Simulation summary

Task: estimate the r²SCAN molecular dynamics result for one impact of a neutral 50 eV Xe atom on fluorinated m-HfO2(-111) (18.3 F/nm²) (perpendicular incidence, target point 0.1 Å from the highest Hf, line 0.54 Å from F lying 1.8 Å above the top and 0.10 Å from Hf lying at the top, substrate at 0 K, depth zero at the host's highest atom and negative above it) (remark: one trajectory, not a mean).
Answer: kinetic energy of the substrate at t = 55.2 fs 24.67 eV, kinetic energy of the substrate at t = 63.6 fs 29.35 eV, kinetic energy of the substrate at t = 147.6 fs 17.58 eV, kinetic energy of the substrate at t = 189.5 fs 16.23 eV, kinetic energy of the substrate at t = 229.2 fs 13.01 eV and kinetic energy of the substrate at t = 305.4 fs 16.84 eV

Task: estimate the r²SCAN molecular dynamics result for one impact of a neutral 25 eV Ar atom on bare (0001) surface of α-quartz SiO2, closed by siloxane bridges (incidence: normal, impact parameters: 1.66 Å (first-layer O) and 1.59 Å (O, 0.2 Å deep), slab temperature: 0 K, depth origin: topmost host atom, positive downward) (remark: one trajectory, not a mean).
Answer: kinetic energy of the substrate at t = 1.2 fs 0.00 eV, kinetic energy of the substrate at t = 7.1 fs 0.00 eV, kinetic energy of the substrate at t = 13.1 fs 0.02 eV, kinetic energy of the substrate at t = 19.4 fs 0.55 eV, kinetic energy of the substrate at t = 22.2 fs 1.37 eV and kinetic energy of the substrate at t = 26.8 fs 3.59 eV